a collision-limit estimate on ωB97M(2)//PBE0-D3(BJ) run on gas-phase reaction FeBr2 → FeBr + Br (remark: not checked against measurements; a ground state's spin is unsure) finished: log10 k∞ (s⁻¹), upper bound, 200 °C = -27.3, log10 k∞ (s⁻¹), upper bound, 300 °C = -19.6, log10 k∞ (s⁻¹), upper bound, 400 °C = -14.3
a collision-limit estimate on PBE0-D3(BJ) run on the gas-phase reaction Ti(SMe)4 → Ti(SMe)3 + SMe (remark: not checked against measurements) finished: log10 k∞ (s⁻¹), upper bound, 200 °C = -12.7, log10 k∞ (s⁻¹), upper bound, 300 °C = -7.2, log10 k∞ (s⁻¹), upper bound, 400 °C = -3.3
a collision-limit estimate on ωB97M-V//PBE0-D3(BJ) run on gas-phase reaction Re(CF3)(CO)5 → Re(CF3)(CO)4 + CO (remark: not checked against measurements) finished: log10 k∞ (s⁻¹), upper bound, 200 °C = -0.7, log10 k∞ (s⁻¹), upper bound, 300 °C = 2.5, log10 k∞ (s⁻¹), upper bound, 400 °C = 4.7
a collision-limit estimate on r2SCAN-D4//PBE0-D3(BJ) run on the gas-phase reaction Ni(CO)4 → Ni(CO)3 + CO (remark: not checked against measurements) finished: log10 k∞ (s⁻¹), upper bound, 200 °C = 3.2, log10 k∞ (s⁻¹), upper bound, 300 °C = 5.8, log10 k∞ (s⁻¹), upper bound, 400 °C = 7.6
a collision-limit estimate on CCSD(T)//PBE0-D3(BJ) run on gas-phase reaction SeH(NHMe) → SeH + NHMe (remark: not checked against measurements) finished: log10 k∞ (s⁻¹), upper bound, 200 °C = -6.3, log10 k∞ (s⁻¹), upper bound, 300 °C = -2.1, log10 k∞ (s⁻¹), upper bound, 400 °C = 0.8
a collision-limit estimate on ωB97M(2)//PBE0-D3(BJ) run on the gas-phase reaction AsH2Et → AsH2 + Et (remark: not checked against measurements) finished: log10 k∞ (s⁻¹), upper bound, 200 °C = -9.6, log10 k∞ (s⁻¹), upper bound, 300 °C = -4.6, log10 k∞ (s⁻¹), upper bound, 400 °C = -1.1
a collision-limit estimate on ωB97M-V//PBE0-D3(BJ) run on gas-phase reaction ZrCl3(OSiH3) → ZrCl3 + OSiH3 (remark: not checked against measurements) finished: log10 k∞ (s⁻¹), upper bound, 200 °C = -41.8, log10 k∞ (s⁻¹), upper bound, 300 °C = -31.2, log10 k∞ (s⁻¹), upper bound, 400 °C = -23.8
a collision-limit estimate on ωB97M-V//PBE0-D3(BJ) run on gas-phase reaction BiMe2(OMe) → BiMe2 + OMe (remark: not checked against measurements) finished: log10 k∞ (s⁻¹), upper bound, 200 °C = -8.4, log10 k∞ (s⁻¹), upper bound, 300 °C = -3.7, log10 k∞ (s⁻¹), upper bound, 400 °C = -0.4
a collision-limit estimate on CCSD(T)//PBE0-D3(BJ) run on gas-phase reaction SiF2(OH)2 → SiF2(OH) + OH (remark: not checked against measurements) finished: log10 k∞ (s⁻¹), upper bound, 200 °C = -45.7, log10 k∞ (s⁻¹), upper bound, 300 °C = -34.6, log10 k∞ (s⁻¹), upper bound, 400 °C = -26.8
a collision-limit estimate on CCSD(T)//PBE0-D3(BJ) run on gas-phase reaction In(nPr)Cl2 → InCl2 + nPr (remark: not checked against measurements) finished: log10 k∞ (s⁻¹), upper bound, 200 °C = -8.7, log10 k∞ (s⁻¹), upper bound, 300 °C = -3.7, log10 k∞ (s⁻¹), upper bound, 400 °C = -0.2
a collision-limit estimate on PBE0-D3(BJ) run on gas-phase reaction GaEt3(NH3) → GaEt3 + NH3 (remark: not checked against measurements) finished: log10 k∞ (s⁻¹), upper bound, 200 °C = 9.7, log10 k∞ (s⁻¹), upper bound, 300 °C = 11.0, log10 k∞ (s⁻¹), upper bound, 400 °C = 11.8
a collision-limit estimate on ωB97M-V//PBE0-D3(BJ) run on the gas-phase reaction MgCpPh → MgCp + Ph (remark: not checked against measurements) finished: log10 k∞ (s⁻¹), upper bound, 200 °C = -17.8, log10 k∞ (s⁻¹), upper bound, 300 °C = -11.6, log10 k∞ (s⁻¹), upper bound, 400 °C = -7.2
a collision-limit estimate on ωB97M(2)//PBE0-D3(BJ) run on the gas-phase reaction [GaH2(SMe)]2 → 2 GaH2(SMe) (remark: not checked against measurements) finished: log10 k∞ (s⁻¹), upper bound, 200 °C = 3.1, log10 k∞ (s⁻¹), upper bound, 300 °C = 5.8, log10 k∞ (s⁻¹), upper bound, 400 °C = 7.8
a collision-limit estimate on ωB97M-V//PBE0-D3(BJ) run on the gas-phase reaction Ga(guan)3 → Ga(guan)2 + guan, guan: N,N'-diisopropyl-2-dimethylamidoguanidinato (remark: not checked against measurements) finished: log10 k∞ (s⁻¹), upper bound, 200 °C = -15.1, log10 k∞ (s⁻¹), upper bound, 300 °C = -8.5, log10 k∞ (s⁻¹), upper bound, 400 °C = -3.9
a collision-limit estimate on ωB97M(2)//PBE0-D3(BJ) run on gas-phase reaction AlF3(NH3) → AlF3 + NH3 (remark: not checked against measurements) finished: log10 k∞ (s⁻¹), upper bound, 200 °C = -1.0, log10 k∞ (s⁻¹), upper bound, 300 °C = 2.2, log10 k∞ (s⁻¹), upper bound, 400 °C = 4.3
a collision-limit estimate on ωB97M-V//PBE0-D3(BJ) run on gas-phase reaction POCl3 → PCl3 + O (remark: not checked against measurements) finished: log10 k∞ (s⁻¹), upper bound, 200 °C = -38.0, log10 k∞ (s⁻¹), upper bound, 300 °C = -28.3, log10 k∞ (s⁻¹), upper bound, 400 °C = -21.5